In<sub>4</sub>SSe<sub>5</sub>, sheet; DFT-r2SCAN; EA: 5.8 eV
GeSe, sheet, +2.4% uniaxial strain along a shortest lattice vector, other dimensions held; HSE06@PBE; EA: 3.3 eV
SnBiSbTe4, sheet, +1% uniaxial strain in its plane, at right angles to a shortest lattice vector; DFT-PBE; EA: 4.4 eV
Pt<sub>2</sub>SSe<sub>3</sub>, sheet; DFT-PBEsol (remark: doubtful); EA: 4.6 eV
ZrSnSe<sub>4</sub>, sheet; HSEsol (remark: doubtful: the step to a band edge, which was taken from another method's bands, may not hold here); EA: 6.3 eV
In<sub>2</sub>SeS, sheet; HSE06@PBE (remark: doubtful); EA: 4.3 eV
BiSbSeTe<sub>2</sub>, sheet; PW91; EA: 4.3 eV
GeI<sub>2</sub>, sheet; DFT-r2SCAN; EA: 3.7 eV